Calculated properties

When orthorhombic InSrSbO₅ (space group Fddd) (nonmagnetic calculation) is calculated with r2SCAN, the enthalpy of formation is -2.2 eV per atom.

When Ge2S4F (space group Cmcm) is calculated with r2SCAN+rVV10, the volume per atom is 19 A^3/atom.

We ran r2SCAN on LaV2Cu2 (space group I4/mmm) and found that its enthalpy of formation is 0.2 eV per atom.

When orthorhombic CoTaB₂ (space group Pnma) is calculated with r2SCAN, the calculated density is 11.56 g/cm^3, the cohesive energy is 6.88 eV per atom and the density of states at the Fermi level is 0.327 per eV per atom.

We ran r2SCAN on monoclinic AgSnF₅·H₂O (space group Pc) and found that its total magnetic moment per atom is 0.0 Bohr magnetons per atom.

We ran r2SCAN+rVV10 on a (011̄4)-oriented trigonal Sc₂MgNa₂Te₅ surface (space group P3m1) and found that its surface energy γ is 0.5 J/m2.

When trigonal K₃Ti₄C₈N₁₆ (space group P3̄m1) is calculated with r2SCAN, the volume per atom is 13 A^3/atom.

When orthorhombic Pd₂ZnSiO₅ (space group P222₁) is calculated with r2SCAN, the volume per atom is 12 A^3/atom.

When tetragonal SnFe₃Si (space group P4/nmm) is calculated with r2SCAN, the enthalpy of formation is 0.0 eV per atom.

We ran r2SCAN+U on Ti2O3 (space group Cc) and found that its maximum local magnetic moment is 0.68 μB, its saturation magnetic polarisation Js is 0.00 T and its FM stabilisation energy against the most favourable competing order is -37.3 meV per magnetic atom.

We ran r2SCAN on orthorhombic SnZrGe (space group Immm) and found that its total magnetic moment per atom is 0.0 Bohr magnetons per atom.

We ran r2SCAN on NbVSb4 (space group Cm) and found that its K0 is 93 GPa.

When orthorhombic ordered K₀.₇₅Li₀.₂₅Ge (space group Pnma) is calculated with HSE06, the calculated lowest direct bandgap is 1.63 eV and the calculated band gap in the presence of spin-orbit coupling is 1.59 eV.

When monoclinic ordered W₀.₅Mo₀.₅N₂ (space group C2) is calculated with r2SCAN, the volume per atom is 16 A^3/atom.

We ran r2SCAN on hexagonal Sn₂Pd₆Ge (space group P6̄2m) and found that its enthalpy of formation is -0.5 eV per atom.

We ran r2SCAN on monoclinic RuZnAg₂O₄ (space group C2/c) and found that its volume per atom is 13 A^3/atom.

When FeB (space group Cmcm) is calculated with r2SCAN, the enthalpy of formation is -0.3 eV per atom. As measured, FeB (Pnma) has a formation enthalpy of -71.13 kJ/mol (298 K).

When monoclinic Ru₂MgO₅ (space group C2/m) is calculated with r2SCAN, the total magnetic moment per atom is 0.0 Bohr magnetons per atom.

We ran r2SCAN+rVV10 on monoclinic BeHgSe₂ (space group C2/c) and found that its total magnetic moment per atom is 0.0 Bohr magnetons per atom.

We ran r2SCAN on monoclinic Au₆Ti (space group P2₁/m) and found that its calculated density is 16.96 g/cm^3, its cohesive energy is 3.80 eV per atom and its density of states at the Fermi level is 0.386 per eV per atom.

When monoclinic FeMgCuO₃ (space group Cm) is calculated with r2SCAN+U, the maximum local magnetic moment is 3.91 μB, the saturation magnetic polarisation Js is 0.00 T and the FM stabilisation energy against the most favourable competing order is -40 meV per magnetic atom.

When monoclinic Re(NH₃)₂O(OH)₂·2H₂O (space group C2/m) is calculated with r2SCAN+rVV10 (remark: the magnetic order is undecided), the total magnetic moment per atom is 0.0 Bohr magnetons per atom.

When tetragonal Rh₈Mo (space group I4/mmm) is calculated with r2SCAN, the total magnetic moment per atom is 0.0 Bohr magnetons per atom.

When rutile nickel(IV) oxide is calculated with r2SCAN, the total magnetic moment per atom is 0.1 Bohr magnetons per atom.